Computed values

r2SCAN+D3(BJ) predicts that Sb<sub>2</sub>O<sub>3</sub> (P2<sub>1</sub>/c) (under biaxial strain of -3.6% in the (010) plane) (remark: doubtful: it relaxed to a cell whose proportions differ from the given one's by over 8%) has a ⟨σ<sub>∥</sub>⟩ (tension positive) of -3.299 GPa.
optPBE-vdW predicts that ZrW<sub>2</sub>S<sub>5</sub>Se (Cm) (under biaxial strain of +2.25% in the (001) plane) has a ⟨σ<sub>∥</sub>⟩ (tension positive) of 2.080 GPa.